With r2SCAN, we obtain for RhZnLa3S7 (P6_3, no. 173) a volume per atom of 23.1 Å^3/atom.
With r2SCAN, we obtain for Pb3In2Cd (Cmmm, no. 65) a mass density of 9.41 g cm⁻³, a cohesive energy of 2.35 eV atom⁻¹ and a density of states at the Fermi energy of 0.48 per eV per atom.